{"compound": "orthorhombic SrLu2O4", "space_group": "Pnma", "method": "DFT (r2SCAN)", "volume [A^3/atom]": 13.9}